SrSiN2 [P21/c], (010) surface, 3.6 Å film by DFT (PBE) => electron affinity 1.70 eV
VTiNb2Se8 [C2/m] by DFT (PBEsol) => magnetic moment per atom 0.18 μB per atom
boron nitride [P-6m2], two-dimensional (2D) nanosheet, 1L by DFT (PBEsol) => E_vac − E_VBM 5.91 eV
Pd4SiGe3 [Pm] by DFT (PBEsol) => mean interatomic distance between silicon and its 8 nearest neighbouring atoms 2.604 Å, mean interatomic distance between germanium and its 8 nearest neighbouring atoms 2.646 Å
Ga2PtLi [Fm-3m], Sn dopant on a Ga site, 1 out of 16 by DFT (PBEsol) => substitutional energy 0.57 eV
(110)-oriented Ni2GeSi surface [Pmm2], t_film = 9.1 Å by DFT (PBEsol) (remark: doubtful: it includes the strain energy of another functional's geometry) => specific surface energy 1.15 J/m^2
InGaBi2 [P42/nmc], (001) surface, 9.9 Å film by DFT (PBE) => avg. NN distance r_NN 3.016 Å, height difference between the highest and lowest nuclei in the film 8.487 Å, shortest interatomic distance 2.992 Å
wurtzite cadmium oxide [P63mc], Ag dopant on a Cd site, 25% Ag-doped, under -1% (0001) epitaxial strain by DFT (PBEsol) => unit-cell parameter a 3.601 Å, cell parameter along the c axis 5.663 Å, average distance from the impurity site to the 4 nearest atoms 2.164 Å, ΔV_atom/V_atom -2.042 %